Computed values

Q: What does r2SCAN give for Sc3MnCo2C3 [Cccm]?
A: The mass density is 4.74 g/cm^3, the cohesion energy is 5.66 eV atom⁻¹ and the total density of states (TDOS) at E$_{F}$ is 0.39 per eV per atom.